DFT results

## gas-phase reaction GaMe3(NMe3) → GaMe3 + NMe3
PBE0-D3(BJ) results
remark: this method missed its lab check
bond dissociation enthalpy at 298 K: 81.0 kJ/mol
reaction entropy at 298 K and 1 bar: 176 J/(mol K)

## m-phase ZrO<sub>2</sub> (space group P21/c) with 12.5% Ge on the cation sublattice in a clustered, adjacent-site configuration, relaxed lattice, Zr<sub>28</sub>Ge<sub>4</sub>O<sub>64</sub> simulation cell
r²SCAN+rVV10 results
remark: not checked against measurements; the monoclinic phase is strongly distorted
Hill bulk modulus: 203 GPa
Hill shear modulus: 84 GPa